1. 4H-silicon carbide [P6$_3$mc], $\mathrm{C_{Si}}$–$\mathrm{v_{Si}}$ pair, one Si(h) and one Si(k) site, total magnetic moment 2 μB in charge state 0 and 3 μB in charge state -1, metastable configuration for charge 0: DD-r²SCAN (remark: may be a broken-symmetry spin state; the spin is unsure; such values missed their lab check) vertical emission energy for radiative capture of an electron by the defect in charge state 0 1.75 eV, vertical absorption energy for exciting an electron from the defect at charge -1 to the conduction band 2.24 eV, vertical emission energy for recombination of a valence band hole with the defect in charge state -1 1.27 eV, vertical photoionisation energy for hole release from charge state 0 1.75 eV